First-principles data

## Mg6SSe5 (Cm)
r2SCAN meta-GGA results
Mg–neighbour distance averaged over the 4 closest atoms: 2.552 Å